Calculated properties

Formula  Symmetry  System  Functional  Remark  Result  lab value
3R-MoTe2  R3m  interstitial Mo, in the growth that favours it most  r2SCAN+rVV10 with HSE06 band edges  further charges may be stable  formation energy E_f of the defect with charge +4 for a Fermi level at the top of the valence band 2.81 eV; formation energy E_f of the defect with charge +3 for a Fermi level at the top of the valence band 2.54 eV; formation energy E_f of the defect with charge +2 for a Fermi level at the top of the valence band 2.49 eV; formation energy E_f of the defect with charge +1 for a Fermi level at the top of the valence band 2.86 eV; formation energy E_f of the defect with charge 0 for a Fermi level at the top of the valence band 4.04 eV  -
bixbyite In2O3  Ia-3  Zr incorporated on the In sublattice paired with C incorporated on the O sublattice  r2SCAN meta-GGA  the host may rearrange around C_O–Zr_In(+5); C_O–Zr_In(+5) may not be converged; the host may rearrange around C_O(+4)  pair binding energy (energy released on pairing) for (C_{O}–Zr_{In}) (q = +5) formed from C_{O} (q = +4) + Zr_{In} (q = +1) -1.65 eV  -
orthorhombic indium selenide (In2Se3)  Imm2  Mg incorporated on the In sublattice, optimal growth conditions for forming the defect  r2SCAN+rVV10 with HSE06 band edges  further charges may be stable  formation energy E_f of the defect with charge 0 for a Fermi level at the top of the valence band 0.68 eV; formation energy E_f of the defect with charge -1 for a Fermi level at the top of the valence band 1.20 eV  -
monoclinic UOBr2  Cm  -  r2SCAN+rVV10  -  magnetization 0.25 T  -
Mg2GeSe4  Pnma  Ge on Se's site, site 8d at 0.17 0.52 0.25, in the growth that favours it most  r2SCAN with HSE06 band edges  -  formation energy E_f of the defect with charge +4 for a Fermi level at the top of the valence band 0.27 eV; formation energy E_f of the defect with charge +3 for a Fermi level at the top of the valence band 0.21 eV; formation energy E_f of the defect with charge +2 for a Fermi level at the top of the valence band 0.39 eV; formation energy E_f of the defect with charge +1 for a Fermi level at the top of the valence band 1.91 eV; formation energy E_f of the defect with charge 0 for a Fermi level at the top of the valence band 2.74 eV; formation energy E_f of the defect with charge -1 for a Fermi level at the top of the valence band 4.69 eV  -
orthorhombic CaLa3Au2 intermetallic  Pmc21  (001) facet, top layer La, then 2 Au, La and La  r2SCAN meta-GGA  -  vacuum work function 2.36 eV  -
trigonal SiC  P3m1  Al incorporated on the C sublattice, Wyckoff 1c, x = 2/3, y = 1/3, z = 0.95  r2SCAN with HSE06 band edges  further charges may be stable  charge-state transition level (0/-) referenced to the VBM 2.00 eV; charge-state transition level (0/-) under the CBM 0.64 eV  SiC (6H, P63mc): defect level above the valence band 200 meV (for Al, acceptor, shallowest level); SiC (phase not stated, 4-layer polytype): defect level above the valence band 200 meV (for Al, acceptor, approximate, same for the 3C, 4H and 6H polytypes, Hall effect)
Ti3VN4  Pm-3m  dilute Co solute  r2SCAN meta-GGA  it replaces V; with a chemical potential of -1.68 eV for the replaced atom  solution energy relative to the elemental solute 0.70 eV  -
monoclinic Ti2Te3S  Pm  -  r2SCAN+rVV10  -  cell volume per atom 25.8 Å³ per atom  -
Sc2MgZr  P4/mmm  (100) surface, ending in 2 Sc over MgZr and, on the other side, ending in MgZr over 2 Sc  r2SCAN meta-GGA  -  γ_avg 1.39 J m⁻²; average tensile surface stress (τ_11 + τ_22)/2 1.3 N/m  -
TiMnFeGe  F-43m  (100) surface, ending in TiGe over MnFe  r2SCAN meta-GGA  -  vacuum work function 3.52 eV  -
tetragonal MgGa2SiN4 (101) surface  I-42m  top layer half a plane of Mg, then N, from the bulk band edges  HSE06 hybrid DFT  -  VBM depth below vacuum 6.08 eV  -
tetragonal Sr3YMg4 intermetallic  P4/mmm  (101) facet, top layer half a plane of Y, then Mg  r2SCAN meta-GGA  -  direction-averaged surface stress (tensile positive) 0.7 N/m  -
Y3ZrO6  R-3  (01-12) surface, ending in YO2 over Y  r2SCAN meta-GGA  -  position of filled surface states above the valence band edge 0.20 eV; direction-averaged surface stress (tensile positive) 0.0 N/m  -
hexagonal zinc oxide (ZnO)  P63mc  migration of the Ga interstitial, wurtzite, q = +3  r2SCAN meta-GGA  In r2SCAN a form with the displaced host atom further from the guest, or the host further rearranged, lies up to 0.3 eV below the lowest compact form  migration barrier in the (0 0 1) plane 1.34 eV; E_m (3D, upper bound) 1.56 eV  -
monoclinic ZrO2  P21/c  Cl on O's site next to a vacancy of Zr  r2SCAN meta-GGA  Cl_O–v_Zr can rearrange into a lower defect; the host may rearrange around v_Zr(-2); v_Zr can rearrange into a lower defect  pair binding energy (energy released on pairing) for (Cl_{O}–Vac_{Zr}) (q = -1) formed from Cl_{O} (q = +1) + Vac_{Zr} (q = -2) 3.22 eV  -
cubic sodium yttrium ruthenium hydride (NaYRuH6)  F-43m  Ru self-interstitial  r2SCAN with HSE06 band edges  further charges may be stable  N_unpaired (q = +2) 0.00; N_unpaired (q = +1) 1; N_unpaired (q = 0) 2  -
Rh2O3(II)-type Fe2O3 (001) surface  Pbcn  top layer half a plane of O, then O and Fe, from the bulk band edges  HSE06 hybrid DFT  -  electron affinity 4.57 eV  Fe2O3 (α, R-3c): electron affinity 4.5 eV
double perovskite Sr2ScTaO6  P21/c  Mg incorporated on the Sc sublattice  r2SCAN with HSE06 band edges  further charges may be stable  ZPL position for electron capture by a center of charge 0 4.25 eV; lattice relaxation energy for electron capture by the 0 charge state 1.27 eV; average phonon energy ⟨ħω⟩ for electron trapping at a defect of charge 0 53 meV; lower bound on the HR factor for electron capture at charge 0 24.1; classical electron capture barrier ΔE_b (initial charge 0) 1.76 eV; E_em (radiative e⁻ capture, initial charge 0) 2.98 eV  -
tetragonal Li2SrGeS4  I-42m  Li-on-Ge antisite  r2SCAN with HSE06 band edges  -  ZPL position for electron capture by a center of charge +1 1.87 eV; lattice relaxation energy for electron capture by the +1 charge state 1.69 eV  -
C14H6K2O18Tb2  P-1  self-trapped electron  r2SCAN+rVV10  the carrier may be free  energy gain upon self-trapping 0.95 eV; trap level below the conduction band edge 2.05 eV; energy cost of the lattice distortion 1.10 eV  -
Bi2Te2Se0.6S0.4  R-3m  random solid solution  r2SCAN+rVV10  -  mean Bi–Se NN distance 3.08 Å; mean Bi–S NN distance 3.03 Å  -
C16H12K2O6  P21/c  F on O's site, site 4e at 0.08 0.66 0.32  r2SCAN+rVV10 with HSE06 band edges  -  charge-state transition level (+/0) referenced to the VBM 2.68 eV; charge-state transition level (+/0) under the CBM 2.02 eV; charge-state transition level (0/-) referenced to the VBM 4.68 eV; charge-state transition level (0/-) under the CBM 0.03 eV  -
orthorhombic Li7Sn2 intermetallic  Cmmm  (110) facet, top layer Li, then Sn  r2SCAN meta-GGA  -  vacuum work function 3.12 eV  -